Compound & Symmetry & Case & Method & Remark & IP [eV] \\
\hline
W2S3Te & P2/m & sheet, 1 layer & DFT (LDA) & doubtful & 5.2 \\